HSE06 predicts that the (010) surface of Ba2TiS3Se (Immm) (12.2 Å film) has an ionization energy of 4.87 eV.
MS1 gives SnGe4Si(100) surface (I-4m2) (8.2 Å thick hydrogen-passivated film) an ionization energy of 4.51 eV.
LDA gives a sheet of HfZrSSe3 (Cm) (3 layers) an ionization energy of 5.89 eV.
optB88-vdW gives AuCsC2(110) surface (P4/mmm) (film thickness 16.7 Å) an ionization energy of 4.72 eV.
HSE06 gives an atomically thin sheet of PbCa2Br6 an ionization energy of 7.71 eV.
PBEsol predicts that ZnCd4SeTe4(100) surface (I-4m2) (film thickness 9.0 Å) has an ionization energy of 5.28 eV.
r2SCAN+D3(BJ) gives AuSrP(100) surface (I4_1md) (film thickness 4.3 Å) an ionization energy of 1.99 eV.
PBEsol gives the (100) surface of LiBaBi (P4/nmm) (12.4 Å film) an ionization energy of 2.93 eV.
HSE12s predicts that Sn3Mn2O8(100) surface (C2/m) (film thickness 10.0 Å) (remark: doubtful: this k-mesh is coarse for a metal) has an ionization energy of 6.23 eV.
HSE06 predicts that Sr2GeO4(100) surface (P2_1/m) (film thickness 10.8 Å) has an ionization energy of 6.68 eV.
HSE06 predicts that a neutral vacancy on the F sublattice (VF) (site 1 of 3) in a sheet of MgSb2F8 (33-atom supercell) (remark: doubtful) has an ionization energy of 4.83 eV.
PBEsol+D3 gives an atomically thin sheet of ZnPbTe2 (remark: doubtful) an ionization energy of 5.61 eV.